Calculated properties

1. LaCu2In in Fm-3m: PBE magnetic moment 0.00 μ_B/atom